- cubic LaN (100) with a monoclinic Ni3Sn4 (001) overlayer: r2SCAN+rVV10 (remark: this method failed a lab check: work of separation) work of separation 1.36 J/m2
- cubic HfO2 (110) covered by tetragonal AlGaAs2 (100) [zincblende (110)]: r2SCAN+rVV10 with HSE06 band edges valence band offset (AlGaAs2 relative to HfO2) 3.65 eV, conduction band offset (AlGaAs2 relative to HfO2) -0.03 eV
- tetragonal BaZrN2 (001) with a cubic TiC (100) overlayer: r2SCAN+rVV10 closest atomic contact across the interface 2.18 Å, potential step due to the interface dipole 3.75 eV
- Ag (110) contact to ML ZrNCl: r2SCAN+rVV10 ideal work of separation (unrelaxed) 0.467 J/m2, interlayer spacing at the contact 2.696 Å, contact work function 4.189 eV, vacuum level shift on adding the 2D layer 0.497 eV
- tetragonal Ba4Sb2O (001) with an α-Ti3SiC2 (0001) overlayer: r2SCAN+rVV10 closest atomic contact across the interface 2.67 Å
- orthorhombic IrGe (101) with an α-W (110) overlayer: r2SCAN+rVV10 work of separation 4.75 J/m2, closest atomic contact across the interface 2.53 Å, CPD -0.20 eV
- trigonal La2O3 (0001) covered by trigonal MgAl2C2 (0001): r2SCAN+rVV10 with HSE06 band edges valence band offset (MgAl2C2 relative to La2O3) 2.77 eV, conduction band offset (MgAl2C2 relative to La2O3) 0.02 eV
- TiSi2 on ZnS(001): r²SCAN specific interfacial energy 0.86 J/m2
- largely disordered RhZr/amorphous ZrO2, interfacial oxygen 4.5 nm⁻²: r2SCAN with HSE06 band edges (remark: a learned potential made the glass; doubtful) p-type Schottky barrier 4.161 eV
- amorphous Nb0.5Si0.5O1.93N0.21 on GaN: dielectric-dependent PBE0 (remark: a learned potential made the glass) calculated Eg (insulator) 5.528 eV
- α-Ta (100) with a tetragonal Zr3GeO8 (001) overlayer: r2SCAN+rVV10 (remark: an idealized interface; this method failed its lab check) inverse interfacial capacitance density including ionic relaxation -0.4 m²/F, ΔEOT (relaxed ions) -0.1 Å
- rhombohedral AgInO2 (01-12) with an orthorhombic AlGaN2 (010) [wurtzite (10-10)] overlayer: r2SCAN+rVV10 work of separation 1.15 J/m2, closest atomic contact across the interface 1.93 Å, potential step due to the interface dipole -0.23 eV
- cubic AlP (110) covered by β-Mg2Si (111): r2SCAN+rVV10 with HSE06 band edges valence band offset (Mg2Si relative to AlP) 1.29 eV, conduction band offset (Mg2Si relative to AlP) -0.44 eV
- amorphous Hf0.8Zr0.2O2/4H-SiC interface: r2SCAN with hybrid band edges (remark: a learned potential made the glass) valence band offset (barrier for holes) 2.011 eV
- junction between β-Al1.25In0.25Ga0.5O3 and β-(Al0.25Ga0.75)2O3 on a (010) β-Ga2O3 substrate: a dielectric-dependent hybrid + SOC (remark: this method failed a lab check: barrier for holes) valence band offset (β-Al1.25In0.25Ga0.5O3 relative to β-(Al0.25Ga0.75)2O3) -0.200 eV
- low-BaSi2O5 (100) with a TaN (10-10) (P-62m) overlayer: r2SCAN+rVV10 closest atomic contact across the interface 2.07 Å, potential step due to the interface dipole 3.78 eV
- tetragonal SrTiN2 (001) with a chalcopyrite MgGeAs2 (001) overlayer: r2SCAN+rVV10 work of separation 1.13 J/m2, closest atomic contact across the interface 1.91 Å, potential step due to the interface dipole 2.42 eV
- monolayer ZrSe2 on Td-MoTe2: r2SCAN+rVV10 ideal work of separation (unrelaxed) 0.286 J/m2, interlayer spacing at the contact 3.22 Å, contact work function 4.646 eV, vacuum level shift on adding the 2D layer 0.543 eV
- anti-K2NiF4-type Ca4Bi2O (001) with a WC-type ZrTe (10-10) overlayer: r2SCAN+rVV10 (remark: this method failed a lab check: work of separation) work of separation 0.41 J/m2
- crystalline HfMoN2/amorphous ZrO2, interfacial oxygen 2 nm⁻²: r²SCAN (remark: a learned potential made the glass) Φm of the separated electrode 5.095 eV, work of separation W_sep without relaxation 4.242 J/m2
- R-3m PtCoO2(01-12) on P4/mmm PdHg(101): r2SCAN+rVV10 work of separation 1.60 J/m2, closest atomic contact across the interface 2.17 Å, CPD 0.27 eV
- junction between CdMgTe (Cd fraction 0.625) and InSb on a (110) InSb substrate: HSE06 + SOC (remark: this method failed a lab check: barrier for electrons) conduction band offset (InSb relative to Cd0.625Mg0.375Te) -0.759 eV
- In0.6875Al0.3125As/In0.875Ga0.125P on InP(001): HSE06 + SOC conduction band offset (In0.875Ga0.125P relative to In0.6875Al0.3125As) 0.047 eV, valence band offset (In0.6875Al0.3125As relative to In0.875Ga0.125P) 0.295 eV, calculated band gap of In0.6875Al0.3125As 1.003 eV, calculated band gap of In0.875Ga0.125P 1.345 eV
- trigonal Ge2Sb2Te5 (0001) with a TiSi2 (010) (Fddd) overlayer: r2SCAN+rVV10 (remark: this method failed a lab check: work of separation) work of separation 0.95 J/m2